r²SCAN predicts that a Mn dopant on a Cu site in tetragonal copper dialuminide [I4/mcm, no. 140] (θ-phase supercell with 96 lattice sites) has a highest principal value of the elastic dipole tensor of 2.3 eV.